First-principles data

Tl3ClBr2 [P-3m1] | PBEsol+SOC | cell volume per atom: 33.7 Å³/atom
AuGaSe2 [P-4m2] | DFT-HSE06 | cell volume per atom: 24.7 Å³/atom
ScZrRh2 [Fm-3m] | AM05 | calculated E_g: 0.00 eV
Sc4Au4CuAg3 [I4mm] | DFT-PBEsol | formation enthalpy: -0.60 eV/atom
CaFe2S4 [I4/m] | DFT-r2SCAN | formation enthalpy: -1.01 eV/atom
ordered GaAs0.4Sb0.6 [R-3m], on the lattice of In5As2Sb3 | MACE-MPA-0 (machine-learned potential) (remark: without LO-TO splitting) | highest optical phonon frequency at Γ: 132 cm^-1
CaCu2AgZn2 [P-3m1] | AM05 | cell volume per atom: 16.9 Å³/atom
K3ScCl6 [R-3], +2.4% uniaxial strain along [0001] | MACE-MPA-0 (machine-learned potential) | lowest ω_opt(Γ) (< 0 if imaginary): 44.09 cm^-1